1. a-Ti0.50Si0.50/Si (contact sample 11, dopant: Ga_Si, plane 4, site 1, NN: 4 Si): r2SCAN (VASP, relaxed, k points: 4, spin orbit: False) segregation energy relative to the bulk -0.87 eV, shift in the Schottky barrier for electrons 0.414 eV, ΔV (doped − undoped) 1.23 Å^3
2. a-Ti0.50Si0.50/Si (contact sample 3, dopant: As_Si, plane 4, site 1, NN: 4 Si): HSE06 (our DFT code, unrelaxed, k points: 2) segregation energy relative to the bulk -0.03 eV, shift in the Schottky barrier for electrons -0.439 eV
3. substitutional C on Si site 2 (2 Ge and 2 Si neighbors) in layer 3 of the a-Ti0.62(Si,Ge)0.38/Si0.5Ge0.5 interface (sample 1): r2SCAN (VASP, unrelaxed, k points: 4) segregation energy relative to the bulk -0.12 eV, shift in the Schottky barrier for electrons 0.05 eV
4. Se_Si at the a-Ti0.50Si0.50/Si contact (sample 13, plane 1, site 2, neighbours: 2 Ti, 3 Si): r2SCAN (VASP, unrelaxed, k points: 4) segregation energy relative to the bulk -1.53 eV, shift in the Schottky barrier for electrons -0.206 eV